| Compound | Space group | Case | Functional | Remark | Result | measured |
|---|---|---|---|---|---|---|
| LiYSe₂ | #160 | - | SG4 | - | lowest optical phonon at the zone centre (negative if imaginary) 116.4 cm⁻¹ | - |
| TiWP2 | P-3m1 | - | SOGGA | - | volume 14.2 Å³/atom | - |
| Cu₂GaAlS₂Se₂ | #5 | - | MN12-SX | - | calculated smallest direct gap 2.247 eV | - |
| GaAl3As2Sb2 | P3m1 | - | r²SCAN | - | lattice constant a 4.178 Å; lattice constant c 13.80 Å; density 4.330 g/cm³; mean distance to the nearest neighbour 2.522 Å | - |
| InAl₂As₃ | #44 | at 2 GPa | HSE | - | calculated band gap 1.98 eV | - |
| Heusler Co₂MnGa | #225 | +3% uniaxial strain along [111] | HSE | - | density of states within about 0.2 eV of the Fermi level 0.257 states/eV per atom; spin polarisation near the Fermi level -2.59 %; largest spin moment on one atom 4.034 μB | unstrained Co2MnGa (L21, Fm-3m): ordered moment 3 μB (for Mn) |
| Ba₃Sc₄O₉ | #166 | - | SevenNet-0 (machine-learned potential) | - | volume 14.8 Å³/atom | - |
| TiB₃ | #12 | - | PET-OMat-S (machine-learned potential) | - | volume 8.5 Å³/atom | - |
| Heusler HfPd₂Sn | - | +0.8% biaxial strain in the (001) plane | DFT-LDA | - | volume 16.8 Å³/atom | - |
| 2H-GaCuO₂ | - | - | r²SCAN | - | density 6.254 g/cm³; mean distance to the nearest neighbour 1.890 Å; lattice constant a 2.973 Å; lattice constant c 11.46 Å; mean distance from Ga to its 6 nearest neighbours 1.992 Å | GaCuO2 (R-3m): density 6.034 g/cm³ (X-ray) |
| Pd₄Zn₂InSn | #123 | - | GGA-PBEsol | - | density of states within about 0.2 eV of the Fermi level 0.355 states/eV per atom | - |
| Ti₃VSi₂ | #65 | - | MS1 | doubtful: it includes the strain energy of another functional's geometry | formation energy -0.48 eV/atom | - |